Calculated properties

At the r2SCAN level, Pd3Hf on amorphous Al2O3 (remark: a learned potential made the glass; this method failed a lab check: effective work function on HfO₂) shows an EWF of 4.389 eV. At the r2SCAN with HSE06 band edges level, Zn3Sr on top of a-HfO2 (remark: a learned potential made the glass; doubtful) shows a Schottky barrier height for holes of 4.625 eV.